First-principles data

Within PBEsol, ZnAl4As4S in R3m (biaxially strained by +2.4% in the (0001) plane, cell otherwise fixed) (remark: without LO-TO splitting) is found to have a top optical phonon of 427 cm⁻¹.